AgAs2 (P21/c) by PBEsol => calculated E$_{g}$^dir 0.559 eV